With r2SCAN+rVV10, we obtain for HfCp(NMe2)3 adsorbed on fluorinated β-Ga2O3(010), with 2.9 terminal F and 8.7 bridging F per nm² (coverage 0.73 per nm², intact) (remark: the surface is metastable, as it has a lower form) a shortest Hf_ads–F_surf bond distance of 2.15 angstrom, a shortest N_ads–Ga_surf bond distance of 2.02 angstrom, a largest change in Hf-N bond length on adsorption of 0.252 angstrom, a largest change in Hf-C bond length on adsorption of -0.066 angstrom and a largest change in C-N bond length on adsorption of 0.059 angstrom.